Calculated properties

orthorhombic CdZnSeTe (Pmm2, no. 25); r2SCAN meta-GGA; ΘD (elastic) 205.6 K
hexagonal YTlSeTe (P-6m2, no. 187); r2SCAN meta-GGA; ΘD (elastic) 188.2 K
ScHfPt4Si2 (Amm2); DFT (PBEsol); ΘD (elastic) 332.5 K
K2PdF3Br (Amm2); DFT (PBEsol); ΘD (elastic) 202.3 K
MgZrPd2 (P63/mmc); EAM (force field) (remark: doubtful: it relaxed to a cell whose proportions differ from the given one's by over 8%); ΘD (elastic) 236.8 K
PtAuPb2 (Pmma); PET-OMAD-S (machine-learned potential); ΘD (elastic) 129.4 K
Sc2SbS (R-3m), on the lattice of Sc2BiS; DFT (PBEsol); ΘD (elastic) 370.0 K
orthorhombic Zr₃N₄; r2SCAN meta-GGA; ΘD (elastic) 563.0 K
monoclinic Sr₂LuAsO₆ (C2/m, no. 12), in the unit cell of Sr₂LuSbO₆; DFT (PBEsol); ΘD (elastic) 422.8 K
orthorhombic Ni₆Al₅Pb (Cmmm, no. 65); DFT (PBEsol); ΘD (elastic) 381.8 K
Pt3Cu3Ga2 (Pmmm), on the lattice of Ag3Cu3Ga2; r2SCAN meta-GGA; ΘD (elastic) 258.1 K
orthorhombic Nb₃Co₄Ge₄ (Immm, no. 71); r2SCAN meta-GGA; ΘD (elastic) 468.6 K
rhombohedral BeZn₆Te₇ (R3, no. 146); DFT (PBEsol); ΘD (elastic) 237.5 K
rhombohedral MnRu₂Zn (R-3m, no. 166); MACE-MPA-0 (machine-learned potential); ΘD (elastic) 416.7 K
monoclinic CaSF (C2/m, no. 12); HSEsol+SOC; ΘD (elastic) 349.2 K
triclinic Na₂ZnBr₂I₂ (P1, no. 1); HSE06 hybrid DFT; ΘD (elastic) 88.18 K
monoclinic MoPdTe₄ (P2₁/c, no. 14); r2SCAN meta-GGA; ΘD (elastic) 280.1 K
WNi2Ga (P4/mmm); r2SCAN meta-GGA; ΘD (elastic) 383.1 K
orthorhombic ZrAu₃ (Pmmn, no. 59); DFT (PBEsol); ΘD (elastic) 238.8 K
BaPb2Te2Se (Immm), on the lattice of SrPb2Te2Se; r2SCAN meta-GGA; ΘD (elastic) 172.9 K
tetragonal Mg₄ZnSeTe₄ (I-4m2, no. 119); DFT (PBEsol); ΘD (elastic) 197.1 K
orthorhombic FrRbMnF₅ (Pmmm, no. 47); Hartree-Fock; ΘD (elastic) 184.2 K
monoclinic ZrV₆Mn₂ (C2/m, no. 12); DFT (PBEsol); ΘD (elastic) 352.0 K
MgScZr (I4mm); r2SCAN meta-GGA; ΘD (elastic) 355.4 K
monoclinic YInAl₂N₄ (C2/m, no. 12); r2SCAN meta-GGA; ΘD (elastic) 675.4 K
orthorhombic IrSbTe (Pmn2₁, no. 31), in the unit cell of IrAsTe; DFT (PBEsol); ΘD (elastic) 322.6 K
trigonal CaPbZn₂O₂S₂ (P3m1, no. 156); rev-vdW-DF2; ΘD (elastic) 304.8 K
orthorhombic TaTi₃SiC₂ (Cmcm, no. 63); DFT (PBEsol); ΘD (elastic) 589.6 K
cubic RhSn₂ (Fm-3m, no. 225); MACE-MPA-0 (machine-learned potential); ΘD (elastic) 207.0 K
monoclinic Ga₄Al₂N₅As (Cm, no. 8); PET-OMAD-S (machine-learned potential); ΘD (elastic) 555.2 K
orthorhombic Ni₄TiSi₃ (Cmm2, no. 35); r2SCAN meta-GGA; ΘD (elastic) 447.7 K
monoclinic SrSbO₃ (C2/m, no. 12); r2SCAN meta-GGA; ΘD (elastic) 394.7 K